Calculated properties

When the reaction O-H* + Ru(EtCp)2 → O-Ru(EtCp)* + EtCpH (Ru(EtCp)2 = bis(ethylcyclopentadienyl)ruthenium) on aminated monoclinic HfO2(001) surface with 3.8 NH2 and 3.8 OH groups per nm² (all in bridging sites) (1.06 nm² slab cell, gas phase at 10 Pa) is calculated with transition-state theory on rev-vdW-DF2//r2SCAN+rVV10 (remark: this method missed its lab check on sticking probabilities; a higher saddle may lie on the way; crowded by its periodic images; the slab has a lower form), the lg(r_net / s⁻¹) per site, competing pathways excluded, T = 150 °C is -18.6, the lg(r_net / s⁻¹) per site, competing pathways excluded, T = 250 °C is -15.2, the lg(r_net / s⁻¹) per site, competing pathways excluded, T = 350 °C is -12.9 and the lg(r_net / s⁻¹) per site, competing pathways excluded, T = 450 °C is -11.2.
When the reaction OMe* + RuO4 → RuO4(OMe)* (bound by one of its O in the place of that OMe) on α-cristobalite SiO2(101) with 4.9 OCH3 per nm² (1.63 nm² cell, gas at 10 Pa) is calculated with transition-state theory on ωB97M-V//r2SCAN+rVV10 (remark: r2SCAN+rVV10 missed its lab check on sticking probabilities; with estimated vibrations), the log k (base 10, k in s⁻¹) for the surface reaction from the adsorbed state at 250 °C is -3.0.
When the reaction Ru(PhEt)(Et-chd) → Ru(PhEt)* + Et-chd (Ru(PhEt)(Et-chd) = (1-ethyl-1,4-cyclohexadiene)(ethylbenzene)ruthenium) on fluorine-functionalized amorphous Al2O3 at a coverage of 7.2 F/nm² (simulation cell cross-section 1.11 nm²) is calculated with HSE06-D3(BJ)//r2SCAN+rVV10 (remark: not checked against measurements; one patch of a glass that a learned potential made; the slab has a lower form), the reaction energy with the products still adsorbed, referenced to the separated reactants is 0.31 eV, the E(separated products) − E(separated reactants) is 0.87 eV and the desorption energy E_des of the gas-phase product is 0.56 eV.
We ran r2SCAN+rVV10 on H2O adsorbed on a full inhibitor layer of butylphosphonic acid (bound by BuPO3H2 → PC4H10O3* + ½ H2; 5.6 per nm²) on clean (100)-oriented TiN surface (simulation cell cross-section 1.78 nm²) (remark: its electronic state is in doubt) and found that its change in the cell's dipole moment on adsorption (positive if its positive end points outward) is 0.19 e Å, its adsorption-induced change in work function, ΔW is -0.19 eV, its ZPE correction to the adsorption energy is 0.03 eV and its adsorption entropy from harmonic vibrational frequencies at 250 °C and 1 bar is -89 J/(mol K).
When the reaction C4H11OSi* → CH2* + C3H9OSi* at a full inhibitor layer of methoxytrimethylsilane (bound by SiMe3(OMe) → SiC4H11O* + ½ H2; 2.5 per nm²) on bare Ru(0001) (1.57 nm² cell) is calculated with transition-state theory on r2SCAN+rVV10 (remark: this method missed its lab check on layers' densities and losses; an unconfirmed saddle; some of the layer's molecules broke further as it was packed; with estimated vibrations), the Arrhenius Ea of the forward reaction at 250 °C is 0.23 eV, the common logarithm of the preexponential factor (in s⁻¹) of the forward rate constant at 250 °C is 13.5, the log10 k_fwd (k_fwd in s⁻¹) at 250 °C is 11.3 and the log10(forward TOF / s⁻¹) at 250 °C, without the back reaction is 11.3.
We ran optB88-vdW//r2SCAN+rVV10 on tetrakis(ethylmethylamido)hafnium adsorbed on hydroxylated wurtzite ZnO(0001), with 5.6 bridging OH per nm² (1.08 nm² cell) (remark: not checked against measurements; includes a rearrangement of the surface; the polar slab has an unscreened field) and found that its non-dissociative adsorption energy (negative if bound) is -3.23 eV.
When aniline adsorbed on Ge(100)-2×1:H, with a single H on every dimer atom (simulation cell cross-section 1.28 nm²) is calculated with transition-state theory on ωB97M-V//r2SCAN+rVV10 (remark: not checked against measurements), the log10[k_des,mol (s⁻¹)] at 150 °C is 11.8 and the log10[k_des,mol (s⁻¹)] at 250 °C is 12.7.
When H2 adsorbed on a full inhibitor layer of aniline (bound by aniline + OH* → C6H6N* + H2O; 2.7 per nm²) on amorphous MoO3 with 4.1 OH per nm² (a model of molybdenum's native oxide) (1.46 nm² cell) is calculated with transition-state theory on r2SCAN+rVV10 (remark: this method missed its lab check on layers' densities and losses; one patch of a glass that a learned potential made), the log10 of the attempt frequency for molecular desorption in s⁻¹ at 250 °C is 12.1, the log10[k_des,mol (s⁻¹)] at 150 °C is 12.4, the log10[k_des,mol (s⁻¹)] at 250 °C is 12.3, the log10[k_des,mol (s⁻¹)] at 350 °C is 12.3 and the log10[k_des,mol (s⁻¹)] at 450 °C is 12.2.
We ran r2SCAN+rVV10 on the reaction [C5H7O2]* + Ru(tmm)(CO)3 → [C5H7O2]Ru(tmm)(CO)2* + CO (Ru(tmm)(CO)3 = tricarbonyl(trimethylenemethane)ruthenium) at a full inhibitor layer of acetylacetone (enol) (bound by Hacac + OH* → C5H7O2* + H2O; 2.5 per nm²), less one molecule per cell, on amorphous RuO2 film on Ru(0001) bearing 3.8 OH/nm² (model of the native oxide on Ru) (simulation cell cross-section 1.57 nm²) (remark: not checked against measurements; a structure isn't fully relaxed; from a constrained structure, not a true saddle; one patch of a glass that a learned potential made; the true top may be higher) and found that its ETS − E(separated reactants) is 2.07 eV.
When the reaction [C5H7N2]* + Ru(tmm)(CO)3 → [C5H7N2]Ru(tmm)(CO)2* + CO (Ru(tmm)(CO)3 = tricarbonyl(trimethylenemethane)ruthenium) at a full inhibitor layer of 1,3-dimethylimidazol-2-ylidene (bound by IMe → C5H7N2* + ½ H2; 3.4 per nm²) on bare Cu(111) (1.48 nm² cell, gas at 10 Pa) is calculated with transition-state theory on r2SCAN+rVV10 (remark: not checked against measurements; from a constrained structure, not a true saddle; with estimated vibrations), the log10(A / s⁻¹) for the reaction from the adsorbed state at 250 °C is 12.6 and the log k (base 10, k in s⁻¹) for the surface reaction from the adsorbed state at 250 °C is -25.9.
We ran r2SCAN+rVV10 on methoxo(methyl)bis(methylcyclopentadienyl)hafnium adsorbed on amorphous Si2N2O (1.7 NH2/nm², 3.4 OH/nm², 3.4 NH/nm²) (simulation cell cross-section 1.18 nm²) (remark: one patch of a glass that a learned potential made; the slab has a lower form) and found that its shortest oxygen–hydrogen distance, from the molecule to the surface is 1.97 Å and its Bader net charge of the adsorbate is 0.02 e.
We ran r2SCAN+rVV10 on the reaction [C6H6N]* + MoCp2H2 → H* + [C6H6N]MoH(C5H5)2* (MoCp2H2 = bis(cyclopentadienyl)dihydridomolybdenum) at a full inhibitor layer of aniline (bound by aniline → C6H6N* + ½ H2; 2.7 per nm²) on W (110), bare (simulation cell cross-section 1.48 nm²) (remark: not checked against measurements) and found that its reaction energy with the products still adsorbed, referenced to the separated reactants is -0.45 eV.
We ran transition-state theory on r2SCAN+rVV10 on MoCl5 adsorbed on a full inhibitor layer of 3-hexyne (bound by hexyne + H* → C6H11*; 2.8 per nm²), less one molecule per cell, on OH-covered wurtzite CoO(0001) (5.7 bridging OH/nm²) as a model for the native oxide on Co (simulation cell cross-section 1.40 nm²) (remark: not checked against measurements; with estimated vibrations) and found that its Arrhenius Ea for molecular desorption at 400 °C is 3.05 eV, its log10 of the attempt frequency for molecular desorption in s⁻¹ at 400 °C is 17.7, its log10[k_des,mol (s⁻¹)] at 250 °C is -11.7, its log10[k_des,mol (s⁻¹)] at 400 °C is -5.1 and its log10[k_des,mol (s⁻¹)] at 550 °C is -1.0.
When the reaction Ru(EtCp)2 → C14H17Ru* + H* (by C-H scission; Ru(EtCp)2 = bis(ethylcyclopentadienyl)ruthenium) at a full inhibitor layer of aniline (bound by aniline → C6H6N* + ½ H2; 4.3 per nm²), less one molecule per cell, on clean (110)-oriented NiAl surface (0.92 nm² slab cell, gas phase at 10 Pa) is calculated with transition-state theory on optB88-vdW//r2SCAN+rVV10 (remark: not checked against measurements; with estimated vibrations), the log10 of the back-reaction rate constant in s⁻¹ at 250 °C is 0.7 and the base-10 logarithm of the reactive sticking coefficient, 250 °C is -12.6.
When bis(cyclopentadienyl)dimethylhafnium adsorbed on Co (0001), bare (simulation cell cross-section 0.84 nm²) is calculated with transition-state theory on rev-vdW-DF2//r2SCAN+rVV10 (remark: this method missed its lab check on desorption), the Arrhenius Ea for molecular desorption at 250 °C is 0.98 eV, the log10[k_des,mol (s⁻¹)] at 150 °C is 6.9, the log10[k_des,mol (s⁻¹)] at 250 °C is 9.2, the log10[k_des,mol (s⁻¹)] at 350 °C is 10.6 and the log10[k_des,mol (s⁻¹)] at 450 °C is 11.7.
We ran transition-state theory on optB88-vdW//r2SCAN+rVV10 on the reaction N-H* + Hf(NMe2)4 → N-Hf(NMe2)3* + HNMe2 (Hf(NMe2)4 = tetrakis(dimethylamido)hafnium) at a full inhibitor layer of octylphosphonic acid (bound by OctPO3H2 + NH2* → PC8H18O3* + NH3; 4.3 per nm²) on amorphous Si3N4, surface groups: 4.3 NH2/nm² + 4.3 NH/nm² (1.16 nm² slab cell, gas phase at 10 Pa) (remark: not checked against measurements; from a constrained structure, not a true saddle; its edge-sharing tetrahedra may be unusually reactive; one patch of a glass that a learned potential made; other bonds change too; the final products' energy is unknown; the slab has a lower form; with estimated vibrations) and found that its lg(r_net / s⁻¹) per site, competing pathways excluded, T = 150 °C is -149.6, its lg(r_net / s⁻¹) per site, competing pathways excluded, T = 250 °C is -122.3 and its lg(r_net / s⁻¹) per site, competing pathways excluded, T = 350 °C is -103.7.